[HSE06] monoclinic CdHg3Te6Zn2 (space group Pm), neutral Zn vacancy (site 1 of 2), 24-atom cell, from the pure elements (remark: doubtful: it includes the strain energy of another functional's geometry): formation energy = 2.96 eV
[HSE06] V8Sn, (101) film, about 12 Å thick ({310} on the underlying cubic axes), with Pb for the outermost Sn: calculated band gap E_g = 0.00 eV
[HSE06+D3(BJ)] β-GaSe (space group P63/mmc), Fe substituting for Se, 1 in 16 (remark: doubtful: it includes the strain energy of another functional's geometry): ΔE_sub = 3.58 eV
[r²SCAN] BeZnS2 (space group Pna21), (100) surface, 9.3 Å film: electron affinity χ = 2.70 eV
[GGA-PBEsol] trigonal Cl6MgRbRh (space group P312), (11-20) face, 12.5 Å film: calculated band gap E_g = 0.91 eV
[optB88-vdW] monoclinic Au4HfSc (space group C2/m), (010) face, 7.0 Å film: electronic density of states near the Fermi level (within about 0.2 eV) = 0.668 states/eV per atom
[LDA] WPt3Ni, (010) film, about 14 Å thick (on the ordered crystal's own axes), with Au for the outermost Pt: electronic density of states near the Fermi level (within about 0.2 eV) = 0.836 states/eV per atom
[DD-r2SCANH] MgIn2GeN4 (space group I-42m): calculated largest E_g near the Fermi energy = 2.335 eV, calculated E_gap (HOMO-LUMO) = 2.335 eV
[GGA-PBEsol] Li2LaBiSe4 (space group P2/m), neutral Li vacancy (site 2 of 2), 32-atom cell: average outward movement of the atoms coordinating the defect site = 0.062 Å, maximum host-atom displacement Δr_max = 0.162 Å
[HSE06] CdZnSSe (space group Pmn21), (100) surface, 14.2 Å film: E_vac − E_VBM = 6.46 eV
[GGA-PBEsol] tetragonal AlCaSiZn2 (space group I-4m2) (remark: without LO-TO splitting): highest optical phonon frequency at Γ = 272 cm-1
[r²SCAN] tetragonal CoPt4 (space group I4/m), (110) face, 8.6 Å film (remark: doubtful: it includes the strain energy of another functional's geometry): surface energy per unit area = 2.23 J/m²
[r²SCAN] tetragonal Al2Ga3N6Sc (space group P-4m2), neutral O in an interstitial position, 48-atom cell, from the pure elements: formation energy = -0.26 eV
[SevenNet-0 (machine-learned potential)] rhombohedral CuNiSn6 (space group R-3): B_0 = 58 GPa
[GGA-PBEsol] hexagonal AsBiNa6 (space group P-6m2) (remark: without LO-TO splitting): highest optical phonon frequency at Γ = 206 cm-1
[HSE12s] orthorhombic ordered Cd0.5Zn0.5Te (space group Pmc2_1), (110) face, 7.7 Å film: electron affinity χ = 3.44 eV
[GGA-PBEsol] Mn3Fe3Co (space group R3m), (11-20) surface, 6.1 Å film (remark: not the ground state; doubtful): magnetic moment = 1.18 Bohr magnetons per atom
[r2SCAN+SOC] CoNiCu2 (space group R-3m): electronic density of states near the Fermi level (within about 0.2 eV) = 0.602 states/eV per atom, maximum atom-resolved spin moment = 1.867 μ_B, maximum on-site orbital magnetic moment (absolute value) = 0.066 μ_B
[HSE06] Fe5O8, (110) film, about 10 Å thick, with Se for the outermost O: maximum atom-resolved spin moment = 4.051 μ_B
[MACE-MPA-0 (machine-learned potential)] trigonal HfSe6TaTi (space group P3m1), neutral H in an interstitial position, 36-atom cell, from the pure elements (remark: doubtful: it includes the strain energy of another functional's geometry): formation energy = 0.43 eV
[PET-OMat-S (machine-learned potential)] W2MoCo3 (space group Pmm2): volume = 13.3 Å³ per atom
[GGA-PBEsol] tetragonal Pb3SeTe2 (space group P4/nmm): calculated minimum direct band gap = 0.369 eV
[PET-OMat-S (machine-learned potential)] monoclinic S2SeTe3Zn6 (space group Cm): Debye temperature Θ_D from the average sound velocity = 255.2 K
[HSE06+D3(BJ)] monoclinic Se12Ta7 (space group C2/m), sheet, 1 layer: calculated band gap E_g = 0.00 eV